[rev-vdW-DF2] CH3CHOH adsorbed on Rh(111) precovered with 1.9 (EtCp) per nm², 1.57 nm² cell (remark: this method missed its lab check on clean surfaces): formation energy (against CH4(g), H2O(g) and H2(g)) = 1.52 eV